Computed values

| formula | case | functional | remark | isotropic hyperfine coupling constant of ¹⁷⁷Hf [MHz] | dipolar ¹⁷⁷Hf hyperfine coupling constant T (A∥ = a$_{iso}$ + 2T) [MHz] |
|---|---|---|---|---|---|
| ferroelectric orthorhombic HfO$_2$ | oxygen divacancy ($\mathrm{V_{O}}$–$\mathrm{V_{O}}$), charge -1, spin 1/2, on the O site with 4 Hf at a mean 2.18 Å and the O site with 4 Hf at a mean 2.18 Å, about C1 symmetry, nucleus: Hf with 5 O at 2.10 to 2.23 Å, with the most spin | PBEsol on HSE06 geometries | hardly checked against measurements for such a metal; this charge is never the stable one; the electron may be partly the host's own; the orbital term is left out, and may be large; the isotropic part lacks core polarization | -8.47 | -5.74 |